Calculated properties

Pd [Fm-3m], interstitial F, under 1 bar of F2, if no compound forms / r²SCAN (remark: not checked against measurements; run without spin, though r2SCAN would give the crystal moments) / log10 of the equilibrium concentration of dissolved F in atoms per host atom at 100 °C -17.1 / log10 of the equilibrium concentration of dissolved F in atoms per host atom at 400 °C -11.3 / log10 of the equilibrium concentration of dissolved F in atoms per host atom at 800 °C -8.5
Ti₂CN [I4₁/amd], Fᵢ, F on the N site with the host atom pushed off it, p(F₂) = 1 bar, assuming no compound formation / PBEsol on rescaled r2SCAN geometries (remark: not checked against measurements; the lowest interstitial has a host atom off its site, which may take a high barrier to reach; in the undisturbed crystal it would dissolve less, bind to vacancies much more strongly and perhaps move faster) / log10 of the equilibrium concentration of dissolved F in atoms per host atom at 100 °C -16.1 / log10 of the equilibrium concentration of dissolved F in atoms per host atom at 400 °C -10.7 / log10 of the equilibrium concentration of dissolved F in atoms per host atom at 800 °C -8.1